Simulation summary

PBEsol gives Ir3Rh5Co8 [P3m1] a bulk elastic modulus of 273 GPa. PBEsol gives Ga$_{2}$Ni$_{5}$Co [I4/mmm] a volume of 11.0 Å³/atom. HSE12s gives a neutral Zr vacancy in Zr2Ir3In2 [R-3m] (28-atom cell) a density of states within about 0.4 eV of the Fermi energy of 0.348 states/eV per atom. PBEsol predicts that Ni$_{6}$Sc$_{2}$Si(100) [C2/m] (8.3 Å thin film) has a density of states within about 0.2 eV of the Fermi energy of 0.675 states/eV per atom. r2SCAN+rVV10 gives a neutral silicon-on-cobalt antisite (Si$_{\mathrm{Co}}$) in CoRuY$_{2}$Si$_{2}$ [P$\bar{4}$m2] (supercell size: 24 atoms) a density of states within about 0.4 eV of the Fermi energy of 0.601 states/eV per atom. v2-sregTM gives MgH$_{2}$OCl$_{2}$(001) [Pnma] (5.6 Å thin film) an electron affinity of 1.67 eV. r2SCAN+D3(BJ) gives a neutral cadmium-on-tellurium antisite (Cd$_{\mathrm{Te}}$) (next to 1 Cd and 3 Mg) in Cd$_{3}$Mg$_{2}$Se$_{3}$Te$_{2}$ [Cm] (pure-element reservoirs, 30-atom supercell) (remark: doubtful: it includes the strain energy of another functional's geometry) a defect formation energy of 4.30 eV. HSE06 predicts that a neutral Si-on-Te antisite in TaSiTe [P4/nmm] (24-atom cell, from the pure elements) (remark: doubtful: it includes the strain energy of another functional's geometry) has a defect formation energy of 1.43 eV.